First-principles data

formula & symmetry & system & theory & result \\
\hline
MgScAlTe4 & I-4 & +1% uniaxial strain along [110], other dimensions held & r²SCANh & computed smallest direct gap 2.553 eV \\
BiInSb$_{2}$S$_{3}$Te$_{3}$ & Pm & - & SevenNet-0+D3(BJ) (machine-learned potential) & atomic volume 27.9 Å³/atom \\